With r2SCAN+rVV10, we obtain for the reaction B-N + CH3OH → B-OCH3 + H-N of one molecule with one B-N bond in a-SiBCN containing 8 at.% H (Si28B24N54C8H10 cell) (product configuration, at one 1.45 Å B–N bond chosen for a low transition state, attacked B bonded to 3 N, leaving N bonded to 1 H and 2 B at 104° and 118° to it) (remark: the glass is a bond-switching model; the attacked bond doesn't fully break) a distance of the departing nitrogen atom from the attacked boron atom of 1.60 angstrom, a distance between the attacked B and the O of the molecule of 1.47 angstrom, a separation of the migrating hydrogen from the molecule-derived oxygen of 2.57 angstrom and a distance between the leaving N and the transferred H of 1.04 angstrom.